With r2SCAN, we obtain for hexagonal Sr2LiSiB3O9 (No. 176) a heat of formation of -2.78 eV/atom.
Calculations on cubic RuSr2H6 (No. 225) with r2SCAN yield a heat of formation of -0.70 eV/atom.
Calculations on monoclinic Au4Ir2Zr3 (No. 12) with r2SCAN yield a heat of formation of -0.70 eV/atom.
With r²SCANh, we obtain for orthorhombic Ni2Ba2Li4K3CsAs4S4 (No. 59) a heat of formation of -1.20 eV/atom.
Calculations on trigonal Ca2SF2 (No. 164) with r2SCAN yield a heat of formation of -3.50 eV/atom.
Calculations on TiSi5N8 (Pm) with r2SCAN yield a heat of formation of -1.27 eV/atom.
With r²SCAN+U, we obtain for monoclinic Co3CuLi5Si3O12 (No. 7) a heat of formation of -2.29 eV/atom.
Calculations on monoclinic Mg2ScO5B (No. 10) with r2SCAN yield a heat of formation of -3.15 eV/atom.
With r2SCAN, we obtain for rhombohedral CuNi (No. 166) a heat of formation of 0.03 eV/atom.
Calculations on TiPt5Hg2 (I4/mmm) with r2SCAN yield a heat of formation of -0.45 eV/atom.
Calculations on orthorhombic TaHfGdO6 (No. 33) with r2SCAN yield a heat of formation of -3.60 eV/atom.
With r2SCAN, we obtain for ThPt3 (Cmcm) a heat of formation of -1.00 eV/atom.